DFT results

Compound; Case; Method; Remark; Result
Cl-covered Ge(001)-2×1; neutral Si atom on Ge's site, 1.28 nm² cell; rev-vdW-DF2//r2SCAN+rVV10; r2SCAN+rVV10 missed its lab check; segregation energy from layer 9 to layer 6, negative if favorable 0.00 eV
clean Si(001)-2×1 treated in a periodic cell of four dimers; neutral Sb atom on Si's site, 1.18 nm² cell; RPBE//r2SCAN+rVV10; r2SCAN+rVV10 missed its lab check; segregation energy from layer 9 to layer 6, negative if favorable -0.22 eV
H-covered Si(001)-2×1, strained by −1.5% in its plane; neutral C atom on Si's site, 2.29 nm² cell; r2SCAN+rVV10; this method missed its lab check; segregation energy from layer 9 to layer 6, negative if favorable -0.03 eV
H-covered Si(001)-2×1, strained by −3.0% in its plane; neutral P atom on Si's site, 2.22 nm² cell; r2SCAN+rVV10; this method missed its lab check; "segregation energy from layer 9 to layer 6, negative if favorable 0.01 eV; segregation energy from the ninth atomic layer to the top atomic layer, with that site's H gone to the gas as ½ H2 (negative if favourable) -0.57 eV"
bare Si(001)-2×1 surface; neutral Pb atom on Si's site, 2.36 nm² cell; RPBE//r2SCAN+rVV10; r2SCAN+rVV10 missed its lab check; segregation energy from layer 9 to layer 6, negative if favorable -0.04 eV
2×1-reconstructed, hydrogen-passivated silicon (001) surface under −1.5% epitaxial strain; neutral Sn atom on Si's site, 2.29 nm² cell; RPBE//r2SCAN+rVV10; r2SCAN+rVV10 missed its lab check; segregation energy from the ninth atomic layer to the sixth atomic layer (negative if favourable) -0.03 eV